DFT results

## C₁₀H₈Br₂Cl₂P₂Pt (P-1, #2)
r²SCAN+D3(BJ) results
calculated smallest direct gap: 2.195 eV

## HgMgTe₃Zn (Imm2, #44), +3.6% shear strain between [010] and [001]
TPSS results
calculated smallest direct gap: 0.812 eV